Calculated properties

According to r2SCAN+rVV10//rev-vdW-DF2, Al-terminated θ-CuAl<sub>2</sub>(001) with an adlayer of I atoms (1.46 nm² cell) (remark: not checked against measurements) has an E<sub>f</sub> per adsorbate at 6.2 nm⁻² (average, referenced to I2(g)) of -1.72 eV and an E<sub>f</sub> per adsorbate at 6.8 nm⁻² (average, referenced to I2(g)) of -1.60 eV. At the optB88-vdW//rev-vdW-DF2 level, the elementary step SiCl<sub>3</sub>CH<sub>3</sub>* → SiCl<sub>2</sub>CH<sub>3</sub>* + Cl* on the Si-terminated (210) surface of HfSi (cell with b < c < a) (remark: not checked against measurements) shows an energy change of the surface reaction, each species adsorbed on its own of -1.88 eV. At the r2SCAN+rVV10 level, the reaction SiH4(g) → SiH3* + H* (dissociative adsorption; SiH3 goes to the Al adatom and H to the Al rest atom) at an adatom and the nearest rest atom (bare Al and bare Al) on clean (0001) surface of AlN with aluminum adatoms in a 2×2 pattern (1.00 nm² cell) (remark: other bonds change too) shows a zero-point correction to the activation barrier (from an intermediate) of -0.03 eV and a ZPE correction to the TS energy (relative to separated reactants) of 0.01 eV. At the r²SCAN level, wz-GaN with a cation-site Sc concentration of 50% (stress-free, one quasi-random Ga24Sc24N48 cell, uniform polarization reversal through the layered hexagonal structure) (remark: the same calculation in r2SCAN+rVV10 missed its lab check; real films switch at far lower fields) shows an intrinsic coercive field for forward switching, from the steepest slope of the energy path of 9.3 MV/cm and a backward intrinsic coercive field (maximum-slope estimate from the switching path) of 9.0 MV/cm. According to HSE06, Ag on Si's site in GeSi3 [P-4m2] (an ordered alloy, on the 2g site with 2 Si + 2 Ge neighbours at a mean 2.38 Å, with the pure elements as reservoirs) (remark: not checked against measurements) has an E<sub>form</sub> (E<sub>F</sub> at midgap) of 2.88 eV, a favored charge state for the Fermi level at the gap center of 0.00 e, a defect formation energy at the valence band maximum (q = +1) of 2.63 eV, a defect formation energy at the valence band maximum (q = 0) of 2.88 eV and a defect formation energy at the valence band maximum (q = -1) of 3.45 eV. At the HSE06 on r2SCAN+rVV10 geometries level, polar Pca2₁ orthorhombic HfO<sub>2</sub> ((001) film at -3% biaxial strain, uniform polarization reversal through the tetragonal structure) (remark: not checked against measurements) shows a switching barrier E<sub>b</sub> of 82.9 meV per formula unit. At the PBEsol on rescaled r2SCAN geometries level, one fluorine atom introduced into the amorphous WSi<sub>2</sub> structure (mean over cells, without zero-point energy) (remark: not checked against measurements; a cell of the glass isn't fully settled; an unconverged hop may be higher; for H in metallic glasses such barriers are mostly above the measured ones; a learned potential made the glass) shows an activation energy of permeability (per atom, from F<sub>2</sub> gas) of -0.19 eV. According to r²SCAN, an O atom (neighbours Zn at 1.92 Å (which has 4 O), Zn at 2.05 Å (5 O), In at 2.10 Å (4 O), In at 2.36 Å (6 O); 2.94 Å from the defect) at an O vacancy (charge +1; the missing O was bonded to 2 In, 1 Ga and 1 Zn; nearest metals Zn at 2.2 Å, In at 2.2 Å, In at 2.4 Å, Ga at 2.8 Å and Zn at 3.2 Å) in a-InGaZnO<sub>4</sub> (remark: not checked against measurements; a learned potential made the glass; it may ionize in a larger cell; this form is never the stable one in HSE06) has an isotropic component of the ¹⁷O hyperfine tensor of -60.1 MHz, a ¹⁷O HFC tensor principal value of least magnitude of -48.6 MHz, a ¹⁷O hyperfine tensor eigenvalue of second-largest magnitude of -48.9 MHz and a largest-magnitude principal value of the ¹⁷O hyperfine tensor of -82.7 MHz. At the RPBE level, an individual Cu adatom on Co(0001) in the presence of 0.25 ML of coadsorbed S (remark: not checked against measurements; the added element's arrangement is assumed) shows a lowest-barrier direction's hop activation energy of 0.514 eV. At the ωB97M-V//ωB97X-D3(BJ) level, the Pt⁻ + Cl dissociation channel of gas-phase PtCl⁻ (remark: not checked against measurements; unsure, as CCSD(T) disagrees; includes a large, rough spin-orbit shift) shows a fragmentation energy at 0 K of 3.69 eV. At the PBE0-D3(BJ) level, gaseous SnCl(OiPr)3 shows a molecular dipole moment of 1.02 D, a HOMO energy, E<sub>HOMO</sub> of -7.89 eV, a calculated HOMO-LUMO energy gap of 6.41 eV, a zero point energy of 775.7 kJ/mol, an entropy at 298 K and standard pressure of 614 J/(mol K) and a harmonic wavenumber of the strongest infrared band of 995 cm^-1. At the r2SCAN with HSE06 band edges level, Y<sub>Te</sub> in alpha-TeO<sub>2</sub> [P4<sub>1</sub>2<sub>1</sub>2] (in the growth that favours it most, with chemical potentials relative to the elements of -9 eV for Y and -0.97 eV for Te) (remark: not converged with the cell's size; not checked against measurements) shows a defect formation energy at the valence band maximum (q = +2) of 0.25 eV, a defect formation energy at the valence band maximum (q = -1) of 3.05 eV and an E<sub>form</sub> (E<sub>F</sub> at midgap) of 0.96 eV.